Calculated properties

Crystal  Symmetry  Case  Functional  Remark  Substitution energy [eV]
Mn2FeSn3  Cmmm  Cd substituting for Sn (site 1 of 2), 1 in 18  DFT (LDA)  doubtful: it includes the strain energy of another functional's geometry  1.28
CdZn3Te4  R3m  In substituting for Cd, 1 in 4  DFT-r2SCAN  -  1.17
Al5Co2  P63/mmc, No. 194  W-on-Co substitution (12-fold site), 1 out of 8  r2SCAN+rVV10  -  2.07
IrNb3  Pm-3n, No. 223  W-on-Ir substitution, 1 out of 8  DFT-r2SCAN  doubtful  1.82
MoPd9Ag2  P4/mmm  Cd substituting for Ag, 1 in 4  vdW-DF-C09  doubtful: it includes the strain energy of another functional's geometry  -0.99
MgSn2  R32  Mn substituting for Mg, 1 in 8  rev-vdW-DF2  doubtful: it includes the strain energy of another functional's geometry  1.19
W3TaN4  Pmm2, No. 25  Sn-on-W substitution (site 2 of 3), 1 out of 12  DFT-r2SCAN  -  2.60
γ2-Al8Mn5  R3m, No. 160  Re-on-Mn substitution (next to 6 Al and 6 Mn), 1 out of 10  DFT-HSE06  -  -0.53
Rh3S8  R-3, No. 148  Se-on-S substitution (4-fold site), 1 out of 24  DFT-PBEsol  -  0.28
Al5GaP3Sb3  Pmm2, No. 25  Ge-on-P substitution (site 2 of 2), 1 out of 6  DFT-HSE06  -  2.03
NiO2  -  Cl substituting for O in a sheet, 1 in 24  r2SCAN+rVV10  -  0.95
ScTlTe2  R-3m  Sb substituting for Te, 1 in 14  r2SCAN+SOC  doubtful: it includes the strain energy of another functional's geometry  1.36
WB  C2/c, No. 15  Pt-on-W substitution, 1 out of 14  SOGGA  doubtful: it includes the strain energy of another functional's geometry  1.91
LiNaCO3  P-62m, No. 189  Cl-on-O substitution (5-fold site), 1 out of 18  PBEsol+D3  doubtful: it includes the strain energy of another functional's geometry  3.83
Ca2Au3Bi  P6/mmm  Mg substituting for Ca (next to 12 Au and 2 Ca), 1 in 12  PET-OMat-S (machine-learned potential)  -  1.66
CdGaNO  Pca21  In substituting for Ga, 1 in 8  OFR2  doubtful: it includes the strain energy of another functional's geometry  1.26
ZnAg4La  F-43m, No. 216  Au-on-Ag substitution, 1 out of 16  DFT-r2SCAN  -  -0.60
ordered In0.5Ga0.5P0.5Sb0.5  P-4m2, No. 115  Si-on-Sb substitution (next to 4 Ga), 1 out of 8  DFT-HSE06  doubtful: it includes the strain energy of another functional's geometry  1.08
ordered Cd0.5Hg0.5Te  P3m1, No. 156  Tl-on-Hg substitution, 1 out of 9  r2SCAN+D3(BJ)-ATM  doubtful  0.39
CoFeVTi  F-43m, No. 216  Nb-on-Ti substitution, 1 out of 8  PET-OMat-S (machine-learned potential)  -  0.87
CsCl-type RuSi  Pm-3m, No. 221  Ag-on-Ru substitution, 1 out of 16  DFT-PBEsol  -  3.71
Sb4Te3  C2/m  Mo substituting for Sb (site 4 of 4), 1 in 24  DFT (LDA)  doubtful: it includes the strain energy of another functional's geometry  1.46
Zn2Ag3Sc  P63/mmc, No. 194  W-on-Sc substitution, 1 out of 6  DFT-r2SCAN  -  3.55
PtSn2TaSe8  P3m1, No. 156  P-on-Se substitution (site 5 of 8), 1 out of 32  PET-MAD-S 1.6 (machine-learned potential)  doubtful: it includes the strain energy of another functional's geometry  0.78
TaSi2  P3212, No. 153  Mo-on-Ta substitution, 1 out of 9  SevenNet-l3i5 (machine-learned potential)  -  0.04
PdSrGe3  I4mm, No. 107  Cu-on-Pd substitution, 1 out of 5  PET-OMAD-S (machine-learned potential)  -  1.11
CuAuBa  P-6m2, No. 187  Li-on-Au substitution, 1 out of 8  DFT (LDA)  doubtful: it includes the strain energy of another functional's geometry  1.34
Sn3GeSSe7  P3m1  Bi substituting for Se (site 6 of 7), 1 in 21  PBEsol+D3(BJ)  doubtful: it includes the strain energy of another functional's geometry  1.02
RhRuBa2Ge2  P-4m2, No. 115  Ni-on-Rh substitution, 1 out of 4  DFT-HSE06  doubtful: it relaxed to a cell whose proportions differ from the given one's by over 8%  1.15
ZnAu2Mg4  R-3m, No. 166  Sn-on-Zn substitution, 1 out of 7  DFT-HSE06  doubtful  0.51
Ti2Ba3O6  I4/mmm, No. 139  Cd-on-Ti substitution, 1 out of 6  PET-MAD-S 1.6 (machine-learned potential)  -  2.66
AlPt3  I4/mcm, No. 140  Li-on-Al substitution, 1 out of 8  DFT (LDA)  doubtful: it includes the strain energy of another functional's geometry  1.56